Calculations on HgZnCd$_2$Te$_4$ [Pmm2, #25] with LDA (remark: doubtful: the gap is so narrow that the bands may be inverted) yield an electron effective mass m* of 0.02 mₑ. With PET-OMat-S (machine-learned potential), we obtain for CdCaBaP$_2$ [Cmc2$_1$, #36] (remark: without LO-TO splitting) a highest Γ-point phonon frequency of 260 cm⁻¹. Calculations on BiLaPb$_2$O$_6$ [C2/m, #12] with PBEsol yield a formation energy from the elements of -1.67 eV/atom. With HSE06+D3, we obtain for CSe$_2$ (carbon diselenide) [Pnma, #62] a theoretical band gap of 3.24 eV. Calculations on ZnPd$_2$RuSc$_4$ [R$\bar{3}$m, #166] with HSE06 yield a C33 of 171.3 GPa, a C44 of 53.78 GPa, a Voigt-Reuss-Hill Poisson ratio ν$_{VRH}$ of 0.302, a polycrystalline longitudinal sound velocity of 5.221 km s⁻¹, an aggregate shear-wave velocity V$_S$ of 2.779 km s⁻¹ and a θ$_D$ from the mean sound velocity of 354.6 K. With r2SCAN, we obtain for Pb$_2$MgSeTe$_2$ [Immm, #71] an electron effective mass m* of 0.26 mₑ. With HSE06+D3, we obtain for hcp argon (remark: doubtful: two programs disagree under rVV10) a V/N of 42.5 Å3/atom. Calculations on Co3Ge2S2 [R-3m] (+2.25% shear strain between [0001] and [1-100]) with AM05 yield a magnetic moment of 0.01 μB per atom. With PET-MAD-S 1.6 (machine-learned potential), we obtain for Al$_8$Ru$_2$W [C2/m, #12] a V/N of 14.4 Å3/atom. With PBEsol, we obtain for MnRbS$_2$ [I$\bar{4}$m2, #119] (remark: not the ground state) a bulk modulus K of 37 GPa. Calculations on C18H16O4S2 [P21/c] (at 2 GPa) with rVV10 (remark: doubtful) yield an electron effective mass m* of 6.71 mₑ. Calculations on Ni$_5$Co$_2$Ru$_2$ [C2/m, #12] with r2SCAN yield a magnetic moment of 0.92 μB per atom. Calculations on GaCuKF$_6$ [C2, #5] with PBEsol+DMFT yield a largest long-lived d-shell local moment in the paramagnetic state of 0.970 μ_B and a largest instantaneous d-electron local moment of 0.985 μ_B. With rSCAN, we obtain for Ti3MnS6 [R-3] a DOS within ~0.2 eV of E$_F$ of 0.338 states/eV per atom, a spin polarisation near the Fermi level of -41.35 % and a largest local magnetic moment (spin contribution) of 3.700 μ_B. Calculations on Co4Fe3Ni [P-4m2] with LDA (remark: doubtful) yield a V/N of 9.9 Å3/atom. With r²SCAN+D3(BJ), we obtain for O1-nickel dioxide [P$\bar{3}$m1, #164] (+1.12% shear strain between [11-20] and [1-100]) (remark: doubtful) a hole effective mass (harmonic mean over directions) of 3.489 mₑ.